First-principles data

[DFT-r2SCAN] amorphous InGaZnO4 (a-InGaZnO4), H atom (of a hydroxyl; nearest O at 0.984 and 1.71 Å; its O has Ga at 1.96 Å (which has 4 O), Zn at 2.16 Å (4 O), Ga at 2.17 Å (5 O)) at interstitial H (charge -1; as a hydroxyl; nearest metals Zn at 2.3 Å, Ga at 2.3 Å, Ga at 2.5 Å, Ga at 2.6 Å and Zn at 2.9 Å) (remark: such values missed their lab check, which had only other elements; a learned potential made the glass; it may ionize in a larger cell; metals trap two of the electrons, and in HSE06 such forms are almost never as stable as charge +1): quadrupole coupling C_Q of ²H = 0.234 MHz, field-gradient asymmetry η = 0.02